compound & symmetry & theory & refractive index at long wavelengths & electronic permittivity & refractive index at 589 nm & birefringence at long wavelengths & birefringence at 589 nm & Abbe number \\
\hline
Na$_8$OI$_3$Br$_3$ & R$\bar{3}$m, #166 & r²SCAN+rVV10 shifted to the HSE06 gap & 1.68 & 2.81 & 1.71 & 0.010 & 0.011 & 29 \\